Within GGA-PBE, the ScInGa2O6 (10-10) surface (P-3m1, trigonal) (5.7 Å thick) is found to have an E_vac − E_VBM of 6.60 eV.
A free-standing 2D crystal of CdPTe3 (R-3, rhombohedral) (1-layer) was studied in HSE06@PBE, where its E_vac − E_VBM equals 5.42 eV.
Within rev-vdW-DF2, a free-standing 2D crystal of B2CSe (R3m, rhombohedral) (1-layer) (remark: doubtful) is found to have an E_vac − E_VBM of 4.04 eV.
Within HSE06 hybrid DFT, the (11-20) surface of Al5P3N2 (R3m) (3.6 Å film) is found to have an E_vac − E_VBM of 6.08 eV.
Within LAK, the (110) surface of Li3Cl2I (I4/mmm) (13.7 Å film) is found to have an E_vac − E_VBM of 6.46 eV.
The (001) face of chlorargyrite (silver chloride) (16.9 Å thick) was studied in r2SCAN meta-GGA, where its E_vac − E_VBM equals 5.75 eV. In experiments on AgCl (Fm-3m), the ionisation energy is 7.55 eV (UPS).
the Ba2HfO4 (001) surface (I4/mmm, tetragonal) (13.5 Å thick) was studied in GGA-PBEsol, where its E_vac − E_VBM equals 3.70 eV.
Within r2SCAN meta-GGA, the ordered In0.5Ga0.5N (11-20) surface (R3m, rhombohedral) (6.8 Å thick) is found to have an E_vac − E_VBM of 5.55 eV.